Calculated properties

Q: What does DD-PBE0 on HSE06 geometries give for a manganese dopant on a lanthanum site in hexagonal La2O3 (charge +1, spin 3/2, about Cs symmetry, nucleus: La with 7 O at 2.35 to 2.71 Å, 4.02 Å from the atom with the most spin, mean of 2 alike) (remark: hardly checked against measurements for such a metal; this charge is never the stable one; the isotropic part lacks core polarization)?
A: The isotropic hyperfine constant a_iso of ¹³⁹La is 6.91 MHz and the anisotropic ¹³⁹La hyperfine coupling constant b (A∥ = a + 2b) is 0.82 MHz.